Simulation summary

DFT-r2SCAN run on TaNbGa6 (P4/mmm), +3% biaxial strain in the (001) plane, other dimensions held finished: density of states within about 0.2 eV of the Fermi level = 0.153 states/eV per atom, energy relative to the unstrained cell = 28.30 meV/atom, mean in-plane stress, positive in tension = 9.296 GPa